bare Cu(100), ordered monolayer of the phosphonic acid C4H11O3P (R-PO(OH)2 → RPO3H* + ½ H2, R = butyl); r2SCAN+rVV10 on rev-vdW-DF2 geometries (remark: not checked against measurements; a small difference, which magnifies errors); ΔE$_{rxn}$ per additional molecule for a coverage change from 3.94 to 4.51 nm⁻² (exothermic if negative): -3.2 eV
amorphous SiO2 with 4.1 OH per nm², inhibitor layer of pyridine (bound by pyridine → pyridine*), 1.45 nm² cell; ωB97M-V//r2SCAN+rVV10 (remark: r2SCAN+rVV10 missed its lab check on layers' densities and losses; one more molecule would fit; one patch of a glass that a learned potential made; the slab has a lower form; this layer may not form); reaction energy per newly adsorbed molecule as the surface density rises from 1.4 to 2.1 molecules/nm²: -0.76 eV; reaction energy per newly adsorbed molecule as the surface density rises from 2.1 to 2.8 molecules/nm²: -0.64 eV
bare ($\bar{1}$11)-oriented monoclinic HfO$_2$ surface, ordered monolayer of the alcohol C18H38O (R-OH → RO* + H*, R = octadecyl, H* on a surface anion); optB88-vdW on rev-vdW-DF2 geometries (remark: not checked against measurements; a small difference, which magnifies errors; at one density or more, protons moved, so the layer isn't quite the equation's product); ΔE$_{rxn}$ per additional molecule for a coverage change from 2.29 to 4.58 nm⁻² (exothermic if negative): -3.3 eV
clean TiN(100) surface, ordered monolayer of the sulfonic acid C12H26O3S (R-SO3H → RSO3* + ½ H2, R = dodecyl); optB88-vdW on rev-vdW-DF2 geometries (remark: not checked against measurements; a small difference, which magnifies errors); ΔE$_{rxn}$ per additional molecule for a coverage change from 3.20 to 3.74 nm⁻² (exothermic if negative): -3.5 eV; ΔE$_{rxn}$ per additional molecule for a coverage change from 3.74 to 4.48 nm⁻² (exothermic if negative): -4.6 eV
clean RuO$_2$(110), inhibitor layer of aniline (bound by aniline → C6H6N* + H*), 1.18 nm² cell; rev-vdW-DF2//r2SCAN+rVV10 (remark: r2SCAN+rVV10 missed its lab check on layers' densities and losses; another form of the layer is likelier; its electronic state is in doubt); reaction energy per newly adsorbed molecule as the surface density rises from 0 to 0.9 molecules/nm²: -2.23 eV; reaction energy per newly adsorbed molecule as the surface density rises from 0.9 to 1.7 molecules/nm²: -2.30 eV; reaction energy per newly adsorbed molecule as the surface density rises from 1.7 to 2.6 molecules/nm²: -1.58 eV
clean Cu$_2$O(111) surface, ordered monolayer of the alcohol C12H26O (R-OH → RO* + H*, R = dodecyl, H* on a surface anion); BEEF-vdW on rev-vdW-DF2 geometries (remark: not checked against measurements; a non-stoichiometric surface may be more stable; a small difference, which magnifies errors; at one density or more, not every molecule is bonded to the surface; at one density or more, protons moved, so the layer isn't quite the equation's product; at one density or more, includes a rearrangement of the surface); ΔE$_{rxn}$ per additional molecule for a coverage change from 3.23 to 4.84 nm⁻² (exothermic if negative): -1.0 eV
bare α-Al2O3(0001), ordered monolayer of the sulfonic acid C10H5F17O3S (R-SO3H → RSO3* + H*, R = 1H,1H,2H,2H-perfluorodecyl, H* on a surface anion); optB88-vdW on rev-vdW-DF2 geometries (remark: not checked against measurements; a small difference, which magnifies errors; at one density or more, a surface atom has sunk, which raises the work function, and another form may be as low); ΔE$_{rxn}$ per additional molecule for a coverage change from 2.04 to 2.56 nm⁻² (exothermic if negative): -3.7 eV
adsorbate-free Mo(110) surface, ordered monolayer of the phosphonic acid C6H7O3P (R-PO(OH)2 → RPO3* + H2, R = phenyl); BEEF-vdW on rev-vdW-DF2 geometries (remark: not checked against measurements; a small difference, which magnifies errors); ΔE$_{rxn}$ per additional molecule for a coverage change from 3.58 to 4.09 nm⁻² (exothermic if negative): -2.6 eV; ΔE$_{rxn}$ per additional molecule for a coverage change from 4.09 to 4.77 nm⁻² (exothermic if negative): 0.3 eV
bare (001)-oriented monoclinic WO$_3$ surface, ordered monolayer of the sulfonic acid C8H18O3S (R-SO3H → RSO3* + H*, R = octyl, H* on a surface anion); rev-vdW-DF2 (remark: not checked against measurements; a small difference, which magnifies errors; at one density or more, protons moved, so the layer isn't quite the equation's product); ΔE$_{rxn}$ per additional molecule for a coverage change from 1.84 to 3.69 nm⁻² (exothermic if negative): -1.9 eV
adsorbate-free Ru(0001) surface, ordered monolayer of the sulfonic acid C8H18O3S (R-SO3H → RSO3* + ½ H2, R = octyl); BEEF-vdW on rev-vdW-DF2 geometries (remark: not checked against measurements; a small difference, which magnifies errors); ΔE$_{rxn}$ per additional molecule for a coverage change from 3.17 to 3.97 nm⁻² (exothermic if negative): -1.9 eV; ΔE$_{rxn}$ per additional molecule for a coverage change from 3.97 to 4.54 nm⁻² (exothermic if negative): -1.3 eV
bare W(110), inhibitor layer of iodoethane (bound by EtI → C2H4* + I* + ½ H2), 1.48 nm² cell; rev-vdW-DF2//r2SCAN+rVV10 (remark: r2SCAN+rVV10 missed its lab check on layers' densities and losses; the first product reacted further); reaction energy per newly adsorbed molecule as the surface density rises from 0 to 0.7 molecules/nm²: -3.06 eV; reaction energy per newly adsorbed molecule as the surface density rises from 0.7 to 1.3 molecules/nm²: -3.07 eV; reaction energy per newly adsorbed molecule as the surface density rises from 1.3 to 2 molecules/nm²: -2.98 eV; reaction energy per newly adsorbed molecule as the surface density rises from 2 to 2.7 molecules/nm²: -2.12 eV; reaction energy per newly adsorbed molecule as the surface density rises from 2.7 to 3.4 molecules/nm²: -0.26 eV
amorphous Si$_3$N$_4$, surface groups: 4.3 NH$_2$/nm² + 4.3 NH/nm², inhibitor layer of benzotriazole (bound by benzotriazole + NH2* → C6H4N3* + NH3), 1.16 nm² cell; optB88-vdW//r2SCAN+rVV10 (remark: r2SCAN+rVV10 missed its lab check on layers' densities and losses; one patch of a glass that a learned potential made; the slab has a lower form); reaction energy per newly adsorbed molecule as the surface density rises from 0 to 0.9 molecules/nm²: -0.61 eV; reaction energy per newly adsorbed molecule as the surface density rises from 0.9 to 1.7 molecules/nm²: -0.55 eV; reaction energy per newly adsorbed molecule as the surface density rises from 1.7 to 2.6 molecules/nm²: -0.35 eV; reaction energy per newly adsorbed molecule as the surface density rises from 2.6 to 3.4 molecules/nm²: -0.22 eV; reaction energy per newly adsorbed molecule as the surface density rises from 3.4 to 4.3 molecules/nm²: 0.25 eV